Simulation summary

Calculations on Heusler InMgNi₂ with r2SCAN yield an electronic density of states near the Fermi level (within about 0.2 eV) of 0.595 states/eV per atom, an average Fermi velocity of 5.694 10⁵ m/s, a Drude plasma energy ħω_p averaged over directions of 6.642 eV and a ρ_0λ averaged over transport directions of 7.564 10⁻¹⁶ Ω m².